First-principles data

With PBEsol+D3, we obtain for KInO₂ [R3̄m] a formation energy of -1.91 eV per atom.